Simulation summary

| Formula | Case | Method | Remark | Energy change on adsorption of the intact molecule (negative if bound) [eV] |
|---|---|---|---|---|
| amorphous SiO2 surface with an OH density of 4.1 nm⁻² | Mo(CO)6 adsorbed on a full inhibitor layer of trimethoxy(propyl)silane (bound by Si(nPr)(OMe)3 + H* → SiC5H13O2* + CH4O; 2.8 per nm²), less one molecule per cell,, 1.45 nm² supercell | r²SCAN+rVV10 | not checked against measurements; one patch of a glass that a learned potential made; the slab has a lower form | -0.74 |
| amorphous Si3N4 with 4.3×10¹⁴ cm⁻² NH2 and 4.3×10¹⁴ cm⁻² NH | HfI4 adsorbed on a full inhibitor layer of acetylacetone (enol) (bound by Hacac + NH2* → C5H7O2* + NH3; 3.4 per nm²), less one molecule per cell,, 1.16 nm² supercell | rev-vdW-DF2//r²SCAN+rVV10 | not checked against measurements; one patch of a glass that a learned potential made; the slab has a lower form | -1.44 |